First-principles data

At the PBEsol ΔSCF on r2SCAN+rVV10 geometries level, a C atom (bonded to O and Co, and to N of the surface) of intact adsorbed CoCp(CO)2 on clean AlN(10$\bar{1}$0) surface (coverage 1.08 × 10¹⁴ cm⁻²) (remark: not checked against measurements; less sure, as electrons probably drifted into a level that the hole pulls down) shows a core-level C 1s binding-energy shift (relative to C bonded to O and Co in gaseous CoCp(CO)2) of -0.74 eV.